MACE-MPA-0 (machine-learned potential) run on tetragonal FeNi6Pt (space group P4/mmm), under uniaxial strain of +2% in the [100] direction finished: volume = 11.8 Å³ per atom
PBEsol run on monoclinic GaIn3N4 (space group Cm) (remark: doubtful: it includes the strain energy of another functional's geometry) finished: energy of formation = -0.13 eV per atom
PBE run on Ti6IrAu (space group Pm-3), +3% uniaxial strain along [001], other dimensions held finished: density of states within about 0.2 eV of the Fermi level = 1.272 states/eV per atom
PBEsol run on cubic Al4CdMgO8 (space group F-43m) finished: hole mass (harmonic mean over directions) = 1.066 m_e